Computed values

Calculations on tetragonal Co₄Ni (space group I4/mmm) with r²SCAN yield a calculated band-gap energy of 0.00 eV.
With r²SCAN, we obtain for Cu_Ge (next to 4 Ge, 1 Nb, 5 Si and 4 Ti) in monoclinic NbTi₃Ge₅Si₃ (space group P2) (site fraction 1/15) an electronic DOS in a window of about ±0.4 eV centered on the Fermi energy of 0.362 states/eV per atom.
Calculations on the (10-10) surface of YbNiAl (space group P-62m) (17.1 Å film) with HSEsol (remark: doubtful) yield an electronic DOS in a window of about ±0.2 eV centered on the Fermi energy of 0.466 states/eV per atom.
Calculations on Cl_Br in monoclinic H₆AlO₄Br (space group C2/c) (site fraction 1/4) with r²SCAN+D3(BJ) yield an energy of substitution of -0.28 eV.
With GGA-PBEsol, we obtain for Pd substituting for Si in BaSi2 (space group P4332) (1 in 16) a calculated E_gap (HOMO-LUMO) of 0.000 eV.
Calculations on orthorhombic TiSbTe (space group Immm) with GGA-PBEsol yield a K_0 of 85 GPa.
Calculations on neutral V_Co in tetragonal BiGaCo₂Nb₂ (space group I4̄2d) (24-atom supercell, referenced to the pure elements) with r²SCAN yield a formation energy E_f of 2.42 eV.
Calculations on Ag substituting for Ni in CoNi2CuAl4 (space group R-3m) (1 in 8) with r²SCAN-L (remark: doubtful: it includes the strain energy of another functional's geometry) yield an energy of substitution of 2.02 eV.
Calculations on tetragonal GaZn₂Cu₅ (space group I4/mmm) with GGA-PBEsol yield an electronic DOS in a window of about ±0.4 eV centered on the Fermi energy of 0.277 states/eV per atom.
Calculations on a neutral S-on-Se antisite (site 2 of 2) in Cd7S4Se2Te (space group R3m) (42-atom cell) with HSE yield a calculated max. energy gap near E_F of 0.616 eV and a calculated E_gap (HOMO-LUMO) of 0.616 eV.
Calculations on a free-standing 2D crystal of trigonal HgBr₂ (mercuric bromide) (space group P3̄m1) (1 layer thick) with PET-OMat-S+D3(BJ) (machine-learned potential) yield a cleavage energy E_cl of 0.20 J m⁻².
Calculations on the hexagonal Sc₂PBi(112̄0) surface (space group P6₃/mmc) (film thickness 3.8 Å) with r²SCAN yield an average nearest-neighbor distance of 2.639 Å, a z_max − z_min of the slab's atomic positions of 3.176 Å and a closest atom–atom distance of 2.542 Å.